Calculated properties

When NdSF [No. 129] (at a temperature of 600 K) is calculated with r²SCAN, the lattice thermal conductivity (a) is 2.9 W/(m K), the lattice thermal conductivity (b) is 2.9 W/(m K) and the lattice thermal conductivity (c) is 2.5 W/(m K).

We ran HSE06 with spin–orbit coupling on holes in beta-AgVO3 [Cm] (remark: The holes are so heavy that they may hop rather than move in bands, which the calculation assumes) and found that its Seebeck coefficient at 600 K (doping 1e+18 per cm³) is 792 μV/K, its Seebeck coefficient at 600 K (doping 1e+19 per cm³) is 594 μV/K, its Seebeck coefficient at 600 K (doping 1e+20 per cm³) is 395 μV/K and its Seebeck coefficient at 600 K (doping 1e+21 per cm³) is 192 μV/K.

We ran r²SCAN on Ba₃Y₂Cu₂PtO₁₀ [No. 12] (at a temperature of 600 K) and found that its frequency below which heat is carried in 100 nm grains (50%) is 63 cm-1 and its frequency below which heat is carried in 100 nm grains (90%) is 315 cm-1.

We ran r2SCAN+U and HSE06 on Co₄B₆O₁₃ [No. 217] and found that its largest shear thickness coupling k2 is 0.2 %, its largest clamped film e31f is 0.13 C/m² and its largest harvesting figure is 0.3 GPa.

When RbBiF₆ [No. 148] is calculated with r²SCAN (remark: without LO-TO splitting), the top optical phonon is 553 cm-1.

When Sr6UO8 [Fm-3m] (at 300 K) is calculated with r2SCAN+U, the lattice thermal conductivity is 3.8 W/(m K), the isotopically pure lattice thermal conductivity is 3.8 W/(m K), the lattice thermal conductivity in 100 nm grains is 2.4 W/(m K), the lattice thermal diffusivity is 1.9 mm²/s, the isochoric heat capacity is 2.02 MJ/(m³ K) and the heat capacity weighted anharmonic linewidth percent of frequency is 3.7.

We ran r²SCAN on Cs2ThF6 [Immm] and found that its vibrational free energy (50 K) is 34 meV/atom, its vibrational free energy (100 K) is 29 meV/atom, its vibrational free energy (200 K) is 8 meV/atom, its vibrational free energy (298 K) is -23 meV/atom, its vibrational free energy (600 K) is -160 meV/atom and its vibrational free energy (1000 K) is -400 meV/atom.

When WTe₂ [No. 160] (at a temperature of 600 K) is calculated with r2SCAN+rVV10, the median speed (heat carriers along the worst direction) is 0.95 km/s and the median lifetime (heat carriers along the worst direction) is 70 ps.

We ran r²SCAN on Si₂(CN₂)N₂ [No. 41] and found that its electronic permittivity is 3.34, its ionic permittivity is 2.95, its refractive index is 1.83, its birefringence is 0.402, its reflectance below the gap is 0.086 and its electronic polarisability is 9.67 Å³ per formula unit.

When negative charge carriers (e⁻) in Na₂ZnGe [No. 63] is calculated with HSE06 with spin–orbit coupling, the highest power factor over relaxation time (300 K) is 8.1 ×10¹⁰ W/(m K² s), the highest power factor over relaxation time (600 K) is 27 ×10¹⁰ W/(m K² s) and the highest power factor over relaxation time (900 K) is 46 ×10¹⁰ W/(m K² s).

When negative charge carriers (e⁻) in Ca₂Bi₂O₂Se₃ [No. 12] is calculated with HSE06 with spin–orbit coupling, the highest power factor over relaxation time (300 K) is 21 ×10¹⁰ W/(m K² s), the highest power factor over relaxation time (600 K) is 50 ×10¹⁰ W/(m K² s) and the highest power factor over relaxation time (900 K) is 68 ×10¹⁰ W/(m K² s).

We ran r²SCAN on Zr₃Ni₄Bi₄ [No. 121] and found that its elastic constant (C11) is 194 GPa, its elastic constant (C12) is 62.2 GPa, its elastic constant (C13) is 60.7 GPa, its elastic constant (C33) is 187 GPa, its elastic constant (C44) is 52.6 GPa and its elastic constant (C66) is 57.3 GPa.

When TiOF₂ [No. 20] is calculated with r2SCAN and r2SCAN+rVV10, the largest Pockels coefficient is 0.95 pm/V, the largest n3r is 7.27 pm/V and the largest n3r over the permittivity along the field is 0.94 pm/V.

We ran r²SCAN on CuInHfS₄ [No. 74] (at a temperature of 300 K) and found that its lattice thermal conductivity (a) is 4.2 W/(m K), its lattice thermal conductivity (b) is 2.9 W/(m K) and its lattice thermal conductivity (c) is 3.2 W/(m K).

When C₄H₃AgN₂O [No. 14] is calculated with r2SCAN+rVV10, the vibrational free energy (50 K) is 178 meV/atom, the vibrational free energy (100 K) is 176 meV/atom, the vibrational free energy (200 K) is 169 meV/atom, the vibrational free energy (298 K) is 157 meV/atom, the vibrational free energy (600 K) is 98 meV/atom and the vibrational free energy (1000 K) is -19 meV/atom.

We ran r²SCAN on SrZn2 [Imma] and found that its mean on site force constant (Sr) is 60 N/m and its mean on site force constant (Zn) is 46 N/m.

We ran HSE06 with spin–orbit coupling on stannite Cu2ZnGeS4 [I-42m] and found that its undoped conductivity over relaxation time (900 K) is 0.00023 ×10¹⁸ per Ω m s.

When negative charge carriers (e⁻) in CdInSbS [No. 160] is calculated with HSE06 with spin–orbit coupling, the Seebeck coefficient at 600 K (doping 1e+18 per cm³) is -17 μV/K, the Seebeck coefficient at 600 K (doping 1e+19 per cm³) is -110 μV/K and the Seebeck coefficient at 600 K (doping 1e+20 per cm³) is -53 μV/K.

When Ca4P2Te [I-42d] (at 300 K) is calculated with r2SCAN+rVV10, the lattice thermal conductivity within one 100 nm grain (a) is 1.4 W/(m K), the lattice thermal conductivity within one 100 nm grain (b) is 1.4 W/(m K) and the lattice thermal conductivity within one 100 nm grain (c) is 1.8 W/(m K).

We ran r2SCAN with spin–orbit coupling on holes in MgZrO3 [R3c] (remark: The holes are so heavy that they may hop rather than move in bands, which the calculation assumes) and found that its Seebeck coefficient at 300 K (doping 1e+18 per cm³) is 853 μV/K, its Seebeck coefficient at 300 K (doping 1e+19 per cm³) is 655 μV/K, its Seebeck coefficient at 300 K (doping 1e+20 per cm³) is 456 μV/K and its Seebeck coefficient at 300 K (doping 1e+21 per cm³) is 258 μV/K.

When Ca₂MgP₂ [No. 36] is calculated with r²SCAN (remark: signs depend on the cell's orientation), the piezoelectric stress coefficient (e15) is 0.04 C/m², the piezoelectric stress coefficient (e24) is -0.22 C/m², the piezoelectric stress coefficient (e31) is 0.17 C/m², the piezoelectric stress coefficient (e32) is -0.32 C/m² and the piezoelectric stress coefficient (e33) is 0.39 C/m².

We ran r²SCAN on SrCuCrS₃ [No. 63] (at a temperature of 300 K) and found that its cubic forces at classical thermal displacements percent of harmonic is 21, its four phonon percent of heat carrying phonons scattering is 10 and its tunnelling percent of conductivity is 4.

When TaOBr₃ [No. 12] (at a temperature of 300 K) is calculated with r2SCAN+rVV10, the frequency below which heat is carried in 100 nm grains (50%) is 113 cm-1 and the frequency below which heat is carried in 100 nm grains (90%) is 625 cm-1.

We ran r2SCAN+U on CuNi₂(PO₄)₂ [No. 14] and found that its mean on site force constant (Cu) is 202 N/m, its mean on site force constant (Ni) is 195 N/m, its mean on site force constant (P) is 982 N/m and its mean on site force constant (O) is 349 N/m.